Simulation summary

gallium(III) nitride, ($\mathrm{F_{i}}$–$\mathrm{H_{i}}$) defect complex, charge 0, Cs symmetry, atom: the defect's H, with 1 N as neighbours by r²SCAN → d(H···F) in N–H···F (nearest facing acceptor) 1.91 angstrom, N···F distance to the nearest acceptor that the N–H bond points toward 2.31 angstrom, θ(N-H...F) to the closest acceptor in front of the N-H bond 100 °